| Compound | Functional | Remark | Log10 of the forward rate constant in s⁻¹ (200 °C) | Log10 of the forward rate constant in s⁻¹ (300 °C) | Log10 of the forward rate constant in s⁻¹ (400 °C) | Log10 of the backward rate constant in s⁻¹ (300 °C, per site at unit coverages) |
|---|---|---|---|---|---|---|
| CH3CCHCCH* → CH2CCHCCH* + H* on Mo(321) | harmonic transition-state theory on optB88-vdW//rev-vdW-DF2 | the same calculation in rev-vdW-DF2 missed its lab check on barriers | 8.3 | 9.1 | 9.6 | 6.7 |
| CH3C(O)CHC(CH2)O* → CH2C(O)CHC(CH2)O* + H* on Ru(0001) | harmonic transition-state theory on r²SCAN+rVV10//rev-vdW-DF2 | the same calculation in rev-vdW-DF2 missed its lab check on barriers | 11.8 | 12.0 | 12.1 | 6.1 |